When gaseous Ti(NEtMe) (name: (ethylmethylamido)titanium) is calculated with ωB97X-D3(BJ) (remark: a ground state's spin is unsure), the net atomic charge of titanium in the Hirshfeld scheme is 0.18 e, the Hirshfeld group charge of the methylethylamido (NMeEt) ligand is -0.18 e, the Hirshfeld N_α − N_β for the Ti atom is 2.91 and the ethylmethylamido Hirshfeld spin population is 0.09. We ran HSE06 on an O vacancy near the interface of monoclinic ZrO2(001) on amorphous SiO2 (1.5 Å into the monoclinic ZrO2 from interface 1, at a site bonded to 3 Zr) (remark: one site in one model) and found that its integrated spin density in charge state +1 is 1 μ_B, its shortest Zr-Zr distance across the vacancy in charge state +1 is 3.52 angstrom and its largest Hirshfeld atomic magnetic moment, on Zr, in charge state +1 is 0.37 μ_B. We ran HSE06 on r²SCAN+rVV10 geometries on wurtzite ZnO with Mg on 25% of the cation sites, with the dopants confined to every second basal plane (stress-free, Zn36Mg12O48 cell, lowest unconstrained path found for polarization reversal in 48 formula units) and found that its theoretical band-gap energy (at the transition state) is 3.09 eV. When silicon oxidation by aqueous Br2 in the cluster approximation (Si-Si bond of Si(OH)3-SiH3) (concerted oxidation with 3 additional explicit waters, etchant concentration 1 mol L⁻¹) is calculated with LC-ωPBE-D3(BJ)/SMD//B3LYP-D4 (remark: this method missed its lab check; the change with temperature is unreliable), the log10 of the Eyring rate constant per bond (s⁻¹) at 80 °C and 1 M etchant is -2.8.